Calculated properties

amorphous SiO2 with 4.1 OH per nm², reaction O-H* + HfI4 → O-HfI3* + HI at a full inhibitor layer of butylphosphonic acid (bound by BuPO3H2 + OH* → PC4H10O3* + H2O; 3.4 per nm²), 1.45 nm² cell, gas at 10 Pa; transition-state theory on rev-vdW-DF2//r2SCAN+rVV10 (remark: not checked against measurements; an unconfirmed saddle; one patch of a glass that a learned potential made; the slab has a lower form; with estimated vibrations); lg(k/s⁻¹) for the reaction starting from the adsorbed state, 250 °C -11.5
rutile-phase TiO2 containing 1 Sc and 1 V in place of Ti atoms per 8 formula units, configuration: lowest energy found, geometry: stress-free, space group: P1, axes: ideal rutile with a ≤ b, single domain, 0 K, fixed strain; LDA (remark: the same calculation in r2SCAN+rVV10 missed its lab check; the cell is polar, so this may be a frozen ferroelectric's response; undoped rutile TiO2 comes out much too soft); average static dielectric constant 65.8; a-axis static dielectric constant 58.1; εb(0) 60.7; static dielectric constant along c 78.5
pristine Rh(111), Cl atom (bonded to Ti, and to 2 Rh of the surface; one of 2 alike) of intact adsorbed TiCl4, 1.01 nm⁻² coverage; RPBE ΔSCF on r2SCAN+rVV10 geometries (remark: not checked against measurements); Cl 2p3/2 binding energy shift relative to Cl bonded to Ti in gas-phase TiCl4 (work function of the adsorbate-free surface added) -2.22 eV
amorphous InGaZnO4 (cooled at 270 K/ps), O atom (bonded to 1 In and 3 Zn; 3.24 Å from the defect) at an O vacancy (charge 0; the missing O was bonded to 2 Ga and 1 Zn; nearest metals Zn at 1.6 Å, Ga at 1.8 Å, Ga at 1.8 Å, Zn at 3.2 Å and In at 3.4 Å); HSE06 on r2SCAN geometries (remark: such values missed their lab check; a learned potential made the glass); ¹⁷O QCC (C_Q) 1.48 MHz
gas-phase reaction PbI4 → PbI3 + I; ωB97M-V//PBE0-D3(BJ); bond dissociation energy at 298 K (as an enthalpy) 140.7 kJ mol⁻¹; ΔG (298 K, 1 bar) 95 kJ mol⁻¹; ΔG (500 K, 1 bar) 62 kJ mol⁻¹; ΔG (700 K, 1 bar) 29 kJ mol⁻¹
Mo(110) with half a monolayer of O adsorbed at three-fold hollows in a (2×1) pattern, surface Mo atom (bonded to 2 O, H and 10 Mo; 1.1 Å below the adsorbate-free surface's top heavy atom; one of 2 alike) beside the adsorbed product of the step H2 → H* + H* (H2 dissociates at a bond to H), 0.89 nm⁻² coverage; PBEsol ΔSCF on r2SCAN+rVV10 geometries (remark: the product may have lower forms); Fermi-referenced Mo 3d5/2 XPS binding energy calibrated to a single measured peak 228.24 eV; Mo 3d5/2 chemical shift referenced to the substrate's own Mo 3d5/2 line 0.34 eV
gas-phase ion-pair formation e⁻ + GaMe2(NMe2) → GaMe2⁺ + NMe2⁻ + e⁻; B2GP-PLYP-D3(BJ)//ωB97X-D3(BJ) (remark: not checked against measurements); thermodynamic threshold (T = 0 K) 8.89 eV
adsorbate-free Si(100) with buckled Si-Si dimers in a p(2×2) arrangement, C atom (bonded to 3 H and C; C-C 1.51 Å) of intact adsorbed AlEt3, 0.85 nm⁻² coverage; PBEsol ΔSCF on r2SCAN+rVV10 geometries (remark: not checked against measurements; at best metastable, as a reacted form is lower); shift in carbon 1s binding energy from that of carbon bonded to 3 H and one C in the gas-phase AlEt3 monomer -1.14 eV
CH2NH_ads on tungsten (110); r2SCAN+rVV10//rev-vdW-DF2 (remark: the same calculation in rev-vdW-DF2 missed its lab check); chemisorption or physisorption energy (negative if bound) -3.18 eV; formation energy relative to CH4(g), NH3(g) and H2(g) -0.49 eV
pristine (100) face of TiN, ordered monolayer of the phosphonic acid C12H27O3P (R-PO(OH)2 → RPO3* + H2, R = dodecyl), Γ = 4.48 molecules nm⁻², 2/cell; rev-vdW-DF2 (remark: this kind of calculation missed its lab check; such tilts were far too large); mean tilt angle θ of the tails relative to the surface normal 38 degrees
oxygen vacancy in amorphous Ga–Zn–O (Ga:Zn = 2:1), number of atoms: 168, sample index: 1; r2SCAN + transition-state theory (remark: a learned potential made the glass; not checked against measurements); log10 of the defect diffusion coefficient in cm²/s at 100 °C, with the Fermi level at the CBM and trapping at charge 0 -27.1; log10 of the defect diffusion coefficient in cm²/s at 200 °C, with the Fermi level at the CBM and trapping at charge 0 -21.7; log10 of the defect diffusion coefficient in cm²/s at 300 °C, with the Fermi level at the CBM and trapping at charge 0 -18.2; log10 of the defect diffusion coefficient in cm²/s at 400 °C, with the Fermi level at the CBM and trapping at charge 0 -15.7
CaCu5-type Cu5La; HSE06 (remark: not checked against measurements); ρ₀λ product along a (constant mean free path approximation) 14.2 ×10⁻¹⁶ Ω m²; c-axis ρ₀λ figure of merit in the constant-mean-free-path approximation 6.45 ×10⁻¹⁶ Ω m²; direction-averaged ρ₀λ product (constant mean free path approximation) 10.1 ×10⁻¹⁶ Ω m²
the gas-phase dissociative ionization e⁻ + SiCpF2 → SiF2 + Cp⁺ + 2 e⁻; PBE0-D3(BJ)//ωB97X-D3(BJ) (remark: not checked against measurements); thermodynamic threshold (T = 0 K) 9.41 eV
β-Si3N4 in P63/m, Re on Si's site, net spin 1 μB at charge +2 and 2 μB at charge +1; HISS (remark: such values missed their lab check); photoluminescence linewidth at 0 K for recombination of a conduction-band electron with the defect in charge state +2 0.53 eV
clean monoclinic HfO2(-111) surface, F atom (bonded to 2 Hf of the surface) of reacted XeF2 (split into Xe (on Hf) and 2 × F (on Hf)), 0.76 nm⁻² coverage; HSE06 ΔSCF on r2SCAN+rVV10 geometries (remark: not checked against measurements; other products may be lower); F 1s core-level shift with respect to Xe-bound F in gaseous XeF2 -1.04 eV
O vacancy near where Al2O3 meets the (0001) face of 4H-SiC, 5.9 Å deep in a-Al2O3 on Si-face 4H-SiC (0001), interface 1, 3 Al neighbours; HSE06 (remark: one site in one model; a metastable level; includes a wider rearrangement of the stack; not converged with the cell's size; this method missed its lab check); +1/0 CTL referenced to the 4H-SiC VBM 1.40 eV; +1/0 charge-transition level with respect to the 4H-SiC CBM, positive below it 1.73 eV; Fermi level above the amorphous Al2O3 VBM at which charge states +1 and 0 have equal formation energy 3.55 eV; energy from the +1/0 transition level up to the amorphous Al2O3 CBM 1.88 eV